With SOGGA, we obtain for Ba4AsCl5 (space group Immm) a formation energy of -2.20 eV/atom.
Calculations on Ca2Au2AsSb (space group P3m1) with TM (remark: doubtful: it includes the strain energy of another functional's geometry) yield a formation energy of -0.78 eV/atom.
With DFT (r2SCAN), we obtain for InGaBi2 (space group C2/m) a formation energy of 0.07 eV/atom.
With DFT (r2SCAN), we obtain for MnFe2Pt2Ni5 (space group P4/mmm) a formation energy of -0.11 eV/atom.
With DFT (PBEsol), we obtain for AgAuZnSiTe4 (space group I-4) a formation energy of -0.08 eV/atom.
Calculations on InGa2AlAs4 (space group I-4) with DFT-LDA (remark: doubtful: it includes the strain energy of another functional's geometry) yield a formation energy of -0.32 eV/atom.
With RPA@r²SCAN, we obtain for YGaO3 (space group Pm-3m) a formation energy of -2.78 eV/atom.
Calculations on ZnGaSbS (space group R3m) with hybrid DFT (HSE06) yield a formation energy of -0.48 eV/atom.
Calculations on W2Ru (space group I4/mmm) with DFT (PBEsol) yield a formation energy of 0.27 eV/atom.
With hybrid DFT (HSE06), we obtain for Zr3NbMg2C2 (space group P3m1) a formation energy of -0.51 eV/atom.
Calculations on Mn13Fe3 (space group Amm2) with MACE-MPA-0 (machine-learned potential) yield a formation energy of 0.00 eV/atom.
With MACE-MPA-0+D3(BJ) (machine-learned potential), we obtain for Bi2OS2 (space group P4/nmm) a formation energy of -0.87 eV/atom.
With MS2, we obtain for Ta2W7 (space group P-3m1) (remark: doubtful: it includes the strain energy of another functional's geometry) a formation energy of -0.08 eV/atom.
With DFT (r2SCAN), we obtain for K2CoTe2 (space group Ibam) (FM state) (remark: doubtful: it includes the strain energy of another functional's geometry) a formation energy of -0.77 eV/atom.
With DFT (PBEsol), we obtain for Pb4HgS5 (space group I4/mmm) a formation energy of -0.43 eV/atom.
Calculations on Zn2Cd6S7Se (space group P3m1) with DFT (PBEsol) yield a formation energy of -0.63 eV/atom.
Calculations on Hf5Bi4 (space group I4/m) with DFT-LDA yield a formation energy of -0.20 eV/atom.
With hybrid DFT (HSE06), we obtain for BaSrCaFeO6 (space group P42/mmc) (remark: doubtful: it includes the strain energy of another functional's geometry) a formation energy of -2.05 eV/atom.
Calculations on FeCo4Ga3 (space group Pmmm) with MS-B86bl (remark: doubtful: it includes the strain energy of another functional's geometry) yield a formation energy of -0.30 eV/atom.
With PET-OMat-S (machine-learned potential), we obtain for NbAu3Ni (space group C2/c) a formation energy of -0.06 eV/atom.
With DFT (r2SCAN), we obtain for BaGe3S4 (space group Cmmm) a formation energy of -0.59 eV/atom.
With r²SCAN+rVV10, we obtain for ZrSPo (space group Pnma) a formation energy of -1.32 eV/atom.
Calculations on Hg2Mg3SSe4 (space group R3m) with PET-MAD-S 1.6 (machine-learned potential) yield a formation energy of -0.99 eV/atom.
With rev-vdW-DF2, we obtain for AgCu5 (space group P-3m1) (remark: doubtful: it includes the strain energy of another functional's geometry) a formation energy of 0.08 eV/atom.